Calculated properties

m-hafnia, nitrogen at an interstitial site, in its lowest form at each charge
functional: r2SCAN meta-GGA
remark: the supercell may bias an open shell's anisotropy; not checked against measurements
lowest principal value of the elastic dipole (positive if it expands the crystal) (charge +2, Fermi level at the valence band top): 3.0 eV
middle principal value of the elastic dipole (positive if it expands the crystal) (charge +2, Fermi level at the valence band top): 6.9 eV
highest principal value of the elastic dipole (positive if it expands the crystal) (charge +2, Fermi level at the valence band top): 11.8 eV

β-silicon nitride, platinum at an interstitial site, in its lowest form at each charge
functional: HSE06 hybrid DFT
remark: not checked against measurements
lowest principal value of the elastic dipole (positive if it expands the crystal) (charge -2, Fermi level at the valence band top): 3.6 eV
middle principal value of the elastic dipole (positive if it expands the crystal) (charge -2, Fermi level at the valence band top): 3.6 eV
highest principal value of the elastic dipole (positive if it expands the crystal) (charge -2, Fermi level at the valence band top): 13.5 eV

khatyrkite (copper dialuminide), magnesium replacing aluminum
functional: RPBE
remark: not checked against measurements
lowest principal value of the elastic dipole (positive if it expands the crystal): 2.0 eV
middle principal value of the elastic dipole (positive if it expands the crystal): 2.3 eV
highest principal value of the elastic dipole (positive if it expands the crystal): 3.5 eV

alpha-aluminum oxide, sodium at an interstitial site, in the lowest form on its migration path
functional: r2SCAN meta-GGA
remark: not checked against measurements
lowest principal value of the elastic dipole (positive if it expands the crystal) (charge +1, Fermi level at the valence band top): 8.5 eV
middle principal value of the elastic dipole (positive if it expands the crystal) (charge +1, Fermi level at the valence band top): 8.5 eV
highest principal value of the elastic dipole (positive if it expands the crystal) (charge +1, Fermi level at the valence band top): 30.1 eV

carbon (Fd3̄m), tin-vacancy complex, in the lowest form on its migration path
functional: r2SCAN meta-GGA
remark: depends on the cell's size; this method missed its lab check
lowest principal value of the elastic dipole (positive if it expands the crystal) (charge -2, Fermi level at the valence band top): 1.5 eV
middle principal value of the elastic dipole (positive if it expands the crystal) (charge -2, Fermi level at the valence band top): 48.0 eV
highest principal value of the elastic dipole (positive if it expands the crystal) (charge -2, Fermi level at the valence band top): 48.0 eV

hexagonal gallium nitride, chlorine replacing nitrogen, in its lowest form at each charge
functional: HSE06 hybrid DFT
remark: not checked against measurements
lowest principal value of the elastic dipole (positive if it expands the crystal) (charge +2, Fermi level at the valence band top): 14.7 eV
middle principal value of the elastic dipole (positive if it expands the crystal) (charge +2, Fermi level at the valence band top): 20.0 eV
highest principal value of the elastic dipole (positive if it expands the crystal) (charge +2, Fermi level at the valence band top): 20.0 eV

4H-silicon carbide, technetium replacing silicon, in its lowest form at each charge
functional: HSE06 hybrid DFT
remark: not checked against measurements
lowest principal value of the elastic dipole (positive if it expands the crystal) (charge -1, Fermi level at the valence band top): 8.6 eV
middle principal value of the elastic dipole (positive if it expands the crystal) (charge -1, Fermi level at the valence band top): 8.6 eV
highest principal value of the elastic dipole (positive if it expands the crystal) (charge -1, Fermi level at the valence band top): 12.4 eV

α-quartz SiO2 (P3221), Sb on Si's site, in its lowest form at each charge
functional: r2SCAN meta-GGA
remark: the supercell may bias an open shell's anisotropy; not checked against measurements
lowest principal value of the elastic dipole (positive if it expands the crystal) (charge 0): -0.6 eV
middle principal value of the elastic dipole (positive if it expands the crystal) (charge 0): 2.9 eV
highest principal value of the elastic dipole (positive if it expands the crystal) (charge 0): 9.8 eV

m-zirconium dioxide, helium at an interstitial site, in the lowest form on its migration path
functional: GGA-PBEsol
remark: not checked against measurements
lowest principal value of the elastic dipole (positive if it expands the crystal) (charge 0): 2.2 eV
middle principal value of the elastic dipole (positive if it expands the crystal) (charge 0): 3.1 eV
highest principal value of the elastic dipole (positive if it expands the crystal) (charge 0): 4.5 eV

B4 zinc oxide, zinc vacancy neighboring hydrogen at an interstitial site, in its lowest form at each charge
functional: DD-r²SCAN
remark: not checked against measurements
lowest principal value of the elastic dipole (positive if it expands the crystal) (charge +1, Fermi level at the valence band top): 3.6 eV
middle principal value of the elastic dipole (positive if it expands the crystal) (charge +1, Fermi level at the valence band top): 6.6 eV
highest principal value of the elastic dipole (positive if it expands the crystal) (charge +1, Fermi level at the valence band top): 7.1 eV

monoclinic gallium(III) oxide, yttrium replacing gallium, in its lowest form at each charge
functional: HSE06 hybrid DFT
remark: not checked against measurements
lowest principal value of the elastic dipole (positive if it expands the crystal) (charge 0): 12.9 eV
middle principal value of the elastic dipole (positive if it expands the crystal) (charge 0): 14.1 eV
highest principal value of the elastic dipole (positive if it expands the crystal) (charge 0): 17.1 eV

InGaZnO4 (P2/m), W on In's site next to interstitial F, with its cations ordered, in its lowest form at each charge
functional: HSE06 hybrid DFT
remark: the supercell may bias an open shell's anisotropy; not checked against measurements
lowest principal value of the elastic dipole (positive if it expands the crystal) (charge +1, Fermi level at the valence band top): 3.8 eV
middle principal value of the elastic dipole (positive if it expands the crystal) (charge +1, Fermi level at the valence band top): 4.4 eV
highest principal value of the elastic dipole (positive if it expands the crystal) (charge +1, Fermi level at the valence band top): 14.5 eV

zinc-blende Si₀.₅Ge₀.₅, manganese at an interstitial site, an ordered alloy, in its lowest form at each charge
functional: r2SCAN meta-GGA
remark: not checked against measurements
lowest principal value of the elastic dipole (positive if it expands the crystal) (charge +1, Fermi level at the valence band top): 3.7 eV
middle principal value of the elastic dipole (positive if it expands the crystal) (charge +1, Fermi level at the valence band top): 4.9 eV
highest principal value of the elastic dipole (positive if it expands the crystal) (charge +1, Fermi level at the valence band top): 4.9 eV

germanium-I, chlorine at an interstitial site, in the lowest form on its migration path
functional: GGA-PBEsol
remark: a rival form or path lies close; the same calculation in r2SCAN missed its lab check
lowest principal value of the elastic dipole (positive if it expands the crystal) (charge +1, Fermi level at the valence band top): 5.4 eV
middle principal value of the elastic dipole (positive if it expands the crystal) (charge +1, Fermi level at the valence band top): 6.6 eV
highest principal value of the elastic dipole (positive if it expands the crystal) (charge +1, Fermi level at the valence band top): 22.2 eV

wurtzite aluminum nitride, oxygen replacing nitrogen neighboring hydrogen at an interstitial site, in its lowest form at each charge
functional: r2SCAN meta-GGA
remark: the pair may not be bound; not checked against measurements
lowest principal value of the elastic dipole (positive if it expands the crystal) (charge +2, Fermi level at the valence band top): -0.1 eV
middle principal value of the elastic dipole (positive if it expands the crystal) (charge +2, Fermi level at the valence band top): 1.1 eV
highest principal value of the elastic dipole (positive if it expands the crystal) (charge +2, Fermi level at the valence band top): 18.1 eV

θ-tantalum nitride (P6̄m2), molybdenum replacing tantalum
functional: r2SCAN meta-GGA
remark: a doubtful electronic state; not checked against measurements
lowest principal value of the elastic dipole (positive if it expands the crystal): -4.5 eV
middle principal value of the elastic dipole (positive if it expands the crystal): -3.2 eV
highest principal value of the elastic dipole (positive if it expands the crystal): -3.2 eV

zinc-blende GaP (F-43m), N on P's site next to a vacancy of P, in its lowest form at each charge
functional: DD-r²SCAN
remark: not checked against measurements
lowest principal value of the elastic dipole (positive if it expands the crystal) (charge +3, Fermi level at the valence band top): -3.1 eV
middle principal value of the elastic dipole (positive if it expands the crystal) (charge +3, Fermi level at the valence band top): -1.7 eV
highest principal value of the elastic dipole (positive if it expands the crystal) (charge +3, Fermi level at the valence band top): 3.4 eV

disilicon dinitride oxide (Cmc2₁), tin at an interstitial site, in the lowest form on its migration path
functional: HSE06 hybrid DFT
remark: not checked against measurements
lowest principal value of the elastic dipole (positive if it expands the crystal) (charge 0): 8.6 eV
middle principal value of the elastic dipole (positive if it expands the crystal) (charge 0): 12.0 eV
highest principal value of the elastic dipole (positive if it expands the crystal) (charge 0): 15.8 eV

diamond cubic silicon, substitutional chlorine, in its lowest form at each charge
functional: HSE06 hybrid DFT
lowest principal value of the elastic dipole (positive if it expands the crystal) (charge +2, Fermi level at the valence band top): 4.2 eV
middle principal value of the elastic dipole (positive if it expands the crystal) (charge +2, Fermi level at the valence band top): 7.8 eV
highest principal value of the elastic dipole (positive if it expands the crystal) (charge +2, Fermi level at the valence band top): 8.2 eV

bixbyite indium(III) oxide, native oxygen interstitial neighboring a native oxygen interstitial, in its lowest form at each charge
functional: r2SCAN meta-GGA
remark: the pair may not be bound; not checked against measurements
lowest principal value of the elastic dipole (positive if it expands the crystal) (charge +2, Fermi level at the valence band top): 15.5 eV
middle principal value of the elastic dipole (positive if it expands the crystal) (charge +2, Fermi level at the valence band top): 17.9 eV
highest principal value of the elastic dipole (positive if it expands the crystal) (charge +2, Fermi level at the valence band top): 25.4 eV

hexagonal lanthana, chromium replacing lanthanum, in its lowest form at each charge
functional: HSE06 hybrid DFT
remark: the supercell may bias an open shell's anisotropy; not checked against measurements
lowest principal value of the elastic dipole (positive if it expands the crystal) (charge -1, Fermi level at the valence band top): -5.7 eV
middle principal value of the elastic dipole (positive if it expands the crystal) (charge -1, Fermi level at the valence band top): 2.0 eV
highest principal value of the elastic dipole (positive if it expands the crystal) (charge -1, Fermi level at the valence band top): 3.1 eV

zinc-blende ZnS, zinc divacancy, in its lowest form at each charge
functional: r2SCAN meta-GGA
remark: not checked against measurements
lowest principal value of the elastic dipole (positive if it expands the crystal) (charge -2, Fermi level at the valence band top): -10.0 eV
middle principal value of the elastic dipole (positive if it expands the crystal) (charge -2, Fermi level at the valence band top): -3.4 eV
highest principal value of the elastic dipole (positive if it expands the crystal) (charge -2, Fermi level at the valence band top): -2.3 eV

ordered Hf₀.₅Zr₀.₅O₂ (Pc), aluminum at an interstitial site, an ordered alloy, in the lowest form on its migration path
functional: HSE06 hybrid DFT
remark: a rival form or path lies close; not checked against measurements
lowest principal value of the elastic dipole (positive if it expands the crystal) (charge +3, Fermi level at the valence band top): 11.0 eV
middle principal value of the elastic dipole (positive if it expands the crystal) (charge +3, Fermi level at the valence band top): 17.6 eV
highest principal value of the elastic dipole (positive if it expands the crystal) (charge +3, Fermi level at the valence band top): 39.8 eV